Simulation summary

When Ca₂GaF₇ [Pnma] is calculated with DFT (r2SCAN), the ΔE_f is -3.71 eV atom⁻¹.
When Hf₂Fe [Fd3̄m] is calculated with DFT (r2SCAN), the ΔE_f is -0.05 eV atom⁻¹.
We ran DFT (r2SCAN) on Hf2Cr4Si5 [Ibam] and found that its ΔE_f is -0.47 eV atom⁻¹.
When RhAsP [P2₁/c] is calculated with DFT (r2SCAN), the ΔE_f is -0.61 eV atom⁻¹.
We ran r²SCAN+U+rVV10 on RbPbCo2Br8 [R-3] and found that its ΔE_f is -0.86 eV atom⁻¹.
We ran DFT (r2SCAN) on Ra₂Fe₂OSe₂F₂ [I4/mmm] and found that its ΔE_f is -2.23 eV atom⁻¹.
We ran DFT (r2SCAN) on HfTi3Sb2 [Pmc21] and found that its ΔE_f is -0.55 eV atom⁻¹.
When LaIn₂AlS₆ [C2/c] is calculated with r²SCAN+rVV10, the ΔE_f is -1.25 eV atom⁻¹.
We ran DFT (r2SCAN) on Ni₅Rh₅Ir₂ [C2/m] and found that its ΔE_f is 0.03 eV atom⁻¹.
We ran DFT (r2SCAN) on La₂AgGa₂ [C2/m] and found that its ΔE_f is -0.58 eV atom⁻¹.
When Tb₅Ir₄Ge₁₀ [P4/mbm] is calculated with DFT (r2SCAN), the ΔE_f is -0.85 eV atom⁻¹.
When NiRh₁₈Zn₁₀B₈ [P4/mbm] is calculated with DFT (r2SCAN), the ΔE_f is -0.44 eV atom⁻¹.
When Rb2Hg(CO3)2 [C2/m] is calculated with DFT (r2SCAN), the ΔE_f is -1.49 eV atom⁻¹.
When CuCoCrO₄ [P4₁22] is calculated with r²SCAN+U, the ΔE_f is -1.51 eV atom⁻¹.
When Sc₂B₃C [Pmm2] is calculated with DFT (r2SCAN), the ΔE_f is -0.81 eV atom⁻¹.
We ran DFT (r2SCAN) on V₆Ge₂P [P6̄2m] and found that its ΔE_f is -0.55 eV atom⁻¹.
When Cu2MnTe3 [P21/m] is calculated with r²SCAN+rVV10, the ΔE_f is -0.23 eV atom⁻¹.
When AuBi2As [R3m] is calculated with r²SCAN+rVV10, the ΔE_f is 0.09 eV atom⁻¹.
When Sc4Pd3Ag [P4/mmm] is calculated with DFT (r2SCAN), the ΔE_f is -0.74 eV atom⁻¹.
When TiW2Se2S4 [P3m1] is calculated with r²SCAN+rVV10, the ΔE_f is -0.94 eV atom⁻¹.
We ran DFT (r2SCAN) on MnPdP [P4/nmm] and found that its ΔE_f is -0.50 eV atom⁻¹.
We ran DFT (r2SCAN) on Sr₄Ir₂Ga₃ [C2/m] and found that its ΔE_f is -0.48 eV atom⁻¹.
We ran DFT (r2SCAN) on Mg₃Pd₄In [I4/mmm] and found that its ΔE_f is -0.71 eV atom⁻¹.
When KZr(HPO₄)(PO₄) [P2/c] is calculated with DFT (r2SCAN), the ΔE_f is -2.66 eV atom⁻¹.